When Sc2Se2Te (Immm, no. 71) is calculated with SevenNet-0 (machine-learned potential), the volume is 27 Å³ per atom.
We ran r²SCAN on KLi2Sb (R-3m, no. 166) and found that its volume is 28 Å³ per atom.
We ran HSE12 on Pt2Pd2Zn (Immm, no. 71) and found that its volume is 15 Å³ per atom.
When Zr4GaC2S (P-6m2) is calculated with vdW-DF3-opt1, the volume is 16 Å³ per atom.
When CdPdAu6 (I4/mmm) is calculated with HSE, the volume is 17 Å³ per atom.
We ran GGA-PBEsol on BaAu4ZnIn (I-4m2, no. 119) and found that its volume is 21 Å³ per atom.
We ran GGA-PBEsol on Ge2Si3C2 (R3m, no. 160) (external pressure of 6 GPa) and found that its volume is 14 Å³ per atom.
When Y2Ni2Ga (Immm, no. 71) (biaxially strained by -1.5% in the (001) plane) is calculated with r2SCAN+rVV10, the volume is 18 Å³ per atom.
We ran r²SCAN on MnRhF6 (R-3) (remark: not the ground state) and found that its volume is 12 Å³ per atom.
We ran vdW-DF3-opt1 on PbCdSnS3 (P3m1, no. 156) and found that its volume is 23 Å³ per atom.
When Ca2PdIn (P4/mmm) is calculated with HSE, the volume is 26 Å³ per atom.
When wurtzite MgSe (P63mc) (+1.2% biaxial strain in the (10-10) plane) is calculated with WC, the volume is 26 Å³ per atom.
When Ag2Au (I4/mmm, no. 139) (biaxially strained by +1% in the (001) plane) is calculated with r²SCAN, the volume is 17 Å³ per atom.
We ran GAM on SrCaAg3In (Cm, no. 8) and found that its volume is 28 Å³ per atom.
We ran HSE on Sr3Ti2SnO9 (P-3m1, no. 164) and found that its volume is 12 Å³ per atom.
We ran r²SCAN on AgCuGa2 (I-4m2, no. 119) and found that its volume is 15 Å³ per atom.